First-principles data

With TASK, we obtain for an Si2=N• dangling bond near the Si₃N₄/polar Al₀.₂₅Ga₀.₇₅N interfaces (Al₀.₂₅Ga₀.₇₅N(000-1)/a-Si₃N₄, N face, interface 2, distance 3.4 Å into a-Si₃N₄) (remark: one site in one model; one charge is only metastable; the glass itself may hold the carrier; the defect moves or rebonds away from this site; the same calculation in HSE06 missed its lab check) a +1/0 CTL relative to the Al₀.₂₅Ga₀.₇₅N VBM of 0.52 eV.

With HSE, we obtain for a threefold-coordinated N with a dangling bond (bonded to three Al) near the Al₂O₃/Al₀.₂₅Ga₀.₇₅N(0001) interface (interface 2 (Al₂O₃ on N-polar Al₀.₂₅Ga₀.₇₅N(000-1)), 1.3 Å into the Al₀.₂₅Ga₀.₇₅N) (remark: one site in one model; this method failed its lab check on Si and SiC) a +1/0 CTL relative to the Al₀.₂₅Ga₀.₇₅N VBM of 0.66 eV, a trap level (+1/0) below EC of Al₀.₂₅Ga₀.₇₅N of 3.05 eV, a (+1/0) charge transition level above the VBM of amorphous Al₂O₃ of 1.70 eV, a conduction band minimum of amorphous Al₂O₃ minus the (+1/0) charge transition level of 3.74 eV, a 0/-1 CTL relative to the Al₀.₂₅Ga₀.₇₅N VBM of 1.50 eV and a trap level (0/-1) below EC of Al₀.₂₅Ga₀.₇₅N of 2.21 eV.